Simulation summary

[r²SCAN] ScAg4 (I4/m): average interband ε₂ between 800 and 2500 nm = 24